Computed values

With MACE-MPA-0 (machine-learned potential), we obtain for Fe3PdN (Pm-3m) (-1.5% biaxial strain in the (001) plane) an energy relative to the unstrained cell of 4.170 meV/atom and a mean in-plane stress, positive in tension of -4.066 GPa.
With PET-OMAD-S (machine-learned potential), we obtain for ReRh (P4/mmm) (+1% uniaxial strain along [110]) an energy relative to the unstrained cell of 1.491 meV/atom and a uniaxial stress, positive in tension of 3.456 GPa.
With PET-MAD-S 1.6 (machine-learned potential), we obtain for PdPtSn8 (C222) (-1.5% uniaxial strain along [100]) an energy relative to the unstrained cell of 1.120 meV/atom and a uniaxial stress, positive in tension of -1.004 GPa.
With PET-MAD-S 1.6 (machine-learned potential), we obtain for SnSiGe2 (P3m1) (+1% biaxial strain in the (0001) plane) an energy relative to the unstrained cell of 2.143 meV/atom and a mean in-plane stress, positive in tension of 1.350 GPa.
Calculations on PbGeC2 (P-4m2) (-1% uniaxial strain along [110]) with r2SCAN yield an energy relative to the unstrained cell of 0.835 meV/atom and a uniaxial stress, positive in tension of -1.700 GPa.
Calculations on half-Heusler YNiBi (-1.5% biaxial strain in the (001) plane) with r²SCAN+rVV10 yield an energy relative to the unstrained cell of 6.871 meV/atom and a mean in-plane stress, positive in tension of -3.425 GPa.
Calculations on Sr2AsH (P4/mmm) (-2% biaxial strain in the (001) plane) with LDA yield an energy relative to the unstrained cell of 7.489 meV/atom and a mean in-plane stress, positive in tension of -2.517 GPa.
With LDA, we obtain for zinc-blende AlP (F-43m) (-4.5% uniaxial strain along [110], other dimensions held) an energy relative to the unstrained cell of 22.02 meV/atom and a uniaxial stress, positive in tension of -8.073 GPa.
With MACE-MPA-0 (machine-learned potential), we obtain for a sheet of SnPt2SSe5 (-0.5% uniaxial strain in its plane, at right angles to a shortest lattice vector) an energy relative to the unstrained cell of 0.197 meV/atom and a uniaxial stress, positive in tension of -0.315 N/m.
Calculations on MgPbO2 (P4/nmm) (+1.6% uniaxial strain along [001]) with PBEsol yield an energy relative to the unstrained cell of 0.069 meV/atom and a uniaxial stress, positive in tension of 0.332 GPa.
Calculations on Mg4As2O9 (P-3c1) (-2.4% biaxial strain in the (0001) plane) with PBE yield an energy relative to the unstrained cell of 14.00 meV/atom and a mean in-plane stress, positive in tension of -9.507 GPa.
Calculations on Sn2GePb (P3m1) (-2% uniaxial strain along [0001]) with PBEsol (remark: doubtful) yield an energy relative to the unstrained cell of 3.193 meV/atom.
With LDA, we obtain for 2H-SnS2 (-0.8% biaxial strain in the (0001) plane) an energy relative to the unstrained cell of 1.347 meV/atom and a mean in-plane stress, positive in tension of -1.260 GPa.
With MACE-MPA-0 (machine-learned potential), we obtain for Li2MnF4 (Cmmm) (-2% biaxial strain in the (001) plane) an energy relative to the unstrained cell of 3.033 meV/atom and a mean in-plane stress, positive in tension of -2.002 GPa.
With LDA, we obtain for TiO2(B) (+3% biaxial strain in the (001) plane) an energy relative to the unstrained cell of 23.52 meV/atom and a mean in-plane stress, positive in tension of 10.35 GPa.
With PBE, we obtain for Hf3TiO8 (P2/m) (+1% biaxial strain in the (100) plane) an energy relative to the unstrained cell of 2.225 meV/atom and a mean in-plane stress, positive in tension of 3.034 GPa.